First-principles data

DFT (PBEsol) predicts that TaInS2 (space group P-6m2, hexagonal) (+1.2% uniaxial strain parallel to [0001]) has an average DOS within approximately ±0.2 eV of the Fermi level of 0.336 states/eV per atom, a Fermi-surface average of vF of 5.165 10⁵ m/s, a directionally averaged bare plasma frequency of 3.635 eV, a bare in-plane plasma frequency ωp,ab of 3.909 eV, an intraband plasma frequency ωp (E ∥ c) of 3.012 eV and a direction-averaged resistivity scaling figure of merit (ρ0λ) of 22.45 10⁻¹⁶ Ω m².
GAM predicts that MoNb2CN2 (space group I4/mmm, tetragonal) has an average DOS within approximately ±0.2 eV of the Fermi level of 0.513 states/eV per atom.
MGGAC gives CrFeCoSi (space group F-43m, cubic) an average DOS within approximately ±0.2 eV of the Fermi level of 0.556 states/eV per atom, a Fermi-surface average of vF of 1.850 10⁵ m/s, a spin polarization ratio near the Fermi energy of 99.93 % and a maximum local spin moment of 2.146 μ_B.
optB88-vdW predicts that PdAg (space group P-6m2, hexagonal) has an average DOS within approximately ±0.2 eV of the Fermi level of 0.491 states/eV per atom, a Fermi-surface average of vF of 6.412 10⁵ m/s, a directionally averaged bare plasma frequency of 6.157 eV, a bare in-plane plasma frequency ωp,ab of 6.293 eV, an intraband plasma frequency ωp (E ∥ c) of 5.875 eV and a direction-averaged resistivity scaling figure of merit (ρ0λ) of 9.450 10⁻¹⁶ Ω m².
OFR2 gives LiMgPdSn (space group F-43m, cubic) an average DOS within approximately ±0.2 eV of the Fermi level of 0.269 states/eV per atom and a Fermi-surface average of vF of 9.727 10⁵ m/s.
MS-PBEl gives Ta5Mn (space group P4/mmm, tetragonal) an average DOS within approximately ±0.2 eV of the Fermi level of 0.858 states/eV per atom.
rSCAN predicts that TiGe2 (space group I4/mmm, tetragonal) has an average DOS within approximately ±0.2 eV of the Fermi level of 0.875 states/eV per atom and a Fermi-surface average of vF of 4.514 10⁵ m/s.
rMS-RPBEl gives AgSn2Te3 (space group Immm) (+2% uniaxial strain along [010]) an average DOS within approximately ±0.2 eV of the Fermi level of 0.385 states/eV per atom, a strain energy per atom of 2.605 meV per atom and a uniaxial stress (+ tensile, − compressive) of 1.619 GPa.
r²SCAN+SOC predicts that ZrOsGa (space group P-62m, hexagonal) has an average DOS within approximately ±0.2 eV of the Fermi level of 0.235 states/eV per atom.
MGGAC gives tetragonal Pt2Si (strained +5.4% in shear between [110] and [001]) an average DOS within approximately ±0.2 eV of the Fermi level of 0.238 states/eV per atom and a Fermi-surface average of vF of 10.97 10⁵ m/s.
r2SCAN meta-GGA predicts that Ba2CoSbO6 (space group Fm-3m, cubic) (remark: not the ground state; doubtful: the run may have ended in a false, metastable or unconverged electronic or spin state) has an average DOS within approximately ±0.2 eV of the Fermi level of 0.569 states/eV per atom.
DFT (PBEsol) gives ordered Hf0.5Ti0.5Au (space group P4mm, tetragonal) (biaxially strained by -2.25% in the (001) plane) an average DOS within approximately ±0.2 eV of the Fermi level of 0.505 states/eV per atom, a Fermi-surface average of vF of 4.546 10⁵ m/s, a strain energy per atom of 10.98 meV per atom and an average in-plane stress (tensile positive) of -4.279 GPa.
r2SCAN meta-GGA predicts that VZn3Ga3 (space group R-3m, rhombohedral) has an average DOS within approximately ±0.2 eV of the Fermi level of 0.249 states/eV per atom.
DFT (PBEsol) gives Sr3InO (space group Pm-3m, cubic) (biaxially strained by +2% in the (001) plane, cell otherwise fixed) an average DOS within approximately ±0.2 eV of the Fermi level of 0.945 states/eV per atom, a directionally averaged bare plasma frequency of 2.852 eV, a bare in-plane plasma frequency ωp,ab of 2.781 eV, an intraband plasma frequency ωp (E ∥ c) of 2.989 eV, a direction-averaged resistivity scaling figure of merit (ρ0λ) of 22.33 10⁻¹⁶ Ω m² and a ρ0λ within the basal plane of 24.18 10⁻¹⁶ Ω m².
HSE06 hybrid DFT gives TaSi2 (space group Cmcm, orthorhombic) (constrained to the HfSi2 lattice) an average DOS within approximately ±0.2 eV of the Fermi level of 0.353 states/eV per atom.
HSE06 hybrid DFT predicts that Cu2TiP2 (space group P-3m1) has an average DOS within approximately ±0.2 eV of the Fermi level of 0.110 states/eV per atom.
mTASK gives CoCu2 (space group P-62m) (on the lattice of CoAl2) an average DOS within approximately ±0.2 eV of the Fermi level of 0.814 states/eV per atom, a spin polarization ratio near the Fermi energy of -64.68 % and a maximum local spin moment of 2.195 μ_B.
DFT (PBEsol) gives Sr2MgIn3 (space group Cm) an average DOS within approximately ±0.2 eV of the Fermi level of 0.422 states/eV per atom, an isotropic shear modulus μ (Hill approximation) of 23.76 GPa, a Young's modulus E in the Hill approximation of 58.66 GPa, a directionally averaged bare plasma frequency of 2.995 eV, a direction-averaged resistivity scaling figure of merit (ρ0λ) of 27.76 10⁻¹⁶ Ω m² and an isotropic Poisson ratio (VRH) of 0.234.
DFT-LDA gives VPt2 (space group I4/mmm, tetragonal) an average DOS within approximately ±0.2 eV of the Fermi level of 0.740 states/eV per atom and a Fermi-surface average of vF of 3.072 10⁵ m/s.
r2SCAN meta-GGA gives Y2HfP3 (space group P-3m1) an average DOS within approximately ±0.2 eV of the Fermi level of 0.241 states/eV per atom, a directionally averaged bare plasma frequency of 4.076 eV, a bare in-plane plasma frequency ωp,ab of 4.500 eV, an intraband plasma frequency ωp (E ∥ c) of 3.059 eV, a direction-averaged resistivity scaling figure of merit (ρ0λ) of 23.23 10⁻¹⁶ Ω m² and a ρ0λ within the basal plane of 19.08 10⁻¹⁶ Ω m².
LDA+SOC predicts that beta-Sn (space group I41/amd, tetragonal) (+0.5% uniaxial strain parallel to [001]) has an average DOS within approximately ±0.2 eV of the Fermi level of 0.460 states/eV per atom, a Fermi-surface average of vF of 12.60 10⁵ m/s, a strain energy per atom of 0.121 meV per atom and a uniaxial stress (+ tensile, − compressive) of 0.389 GPa.
vdW-DF3-opt1 gives ordered TiSi0.75Ge0.25 (space group Cmmm, orthorhombic) an average DOS within approximately ±0.2 eV of the Fermi level of 0.571 states/eV per atom.
HISS predicts that RuRh3 (space group P-6m2, hexagonal) has an average DOS within approximately ±0.2 eV of the Fermi level of 1.030 states/eV per atom and a Fermi-surface average of vF of 5.204 10⁵ m/s.
DFT (PBEsol) predicts that LaRhAs (space group I41md) (-0.75% biaxial strain in the (001) plane) has an average DOS within approximately ±0.2 eV of the Fermi level of 0.549 states/eV per atom, a strain energy per atom of 0.811 meV per atom and an average in-plane stress (tensile positive) of -0.819 GPa.
vdW-DF3-opt1 predicts that VCoGe (space group P63/mmc, hexagonal) (biaxially strained by -1.6% in the (0001) plane) (remark: doubtful: the average over energy may be far from the value at the Fermi level itself, and can even change the other way) has an average DOS within approximately ±0.2 eV of the Fermi level of 1.042 states/eV per atom.
mBEEF gives Sc2AuAg3 (space group P4mm, tetragonal) an average DOS within approximately ±0.2 eV of the Fermi level of 0.363 states/eV per atom.
HSE06 hybrid DFT gives In4Co (space group I4/mmm, tetragonal) an average DOS within approximately ±0.2 eV of the Fermi level of 0.407 states/eV per atom.
LAK predicts that Cd5Zn (space group P-6m2) (remark: doubtful: it relaxed to a cell whose proportions differ from the given one's by over 8%) has an average DOS within approximately ±0.2 eV of the Fermi level of 0.217 states/eV per atom.
r2SCAN meta-GGA predicts that SrNiRuGe2 (space group I-4m2, tetragonal) (biaxially strained by +1.5% in the (001) plane) has an average DOS within approximately ±0.2 eV of the Fermi level of 0.394 states/eV per atom, a strain energy per atom of 4.521 meV per atom and an average in-plane stress (tensile positive) of 2.538 GPa.
r2SCAN meta-GGA predicts that ScIrFeGa (space group F-43m, cubic) has an average DOS within approximately ±0.2 eV of the Fermi level of 1.508 states/eV per atom, a Fermi-surface average of vF of 1.839 10⁵ m/s, a spin polarization ratio near the Fermi energy of -72.26 % and a maximum local spin moment of 2.659 μ_B.
DFT-LDA gives Ti2FeIr2NiAl2 (space group P-4m2) an average DOS within approximately ±0.2 eV of the Fermi level of 0.572 states/eV per atom.
DFT-LDA predicts that Ca2InNi2 (space group Immm, orthorhombic) has an average DOS within approximately ±0.2 eV of the Fermi level of 0.708 states/eV per atom.